DFT results

Hf1 Mo4 N4 (I4/m) was studied in OFR2, where its calculated energy gap equals 0.00 eV.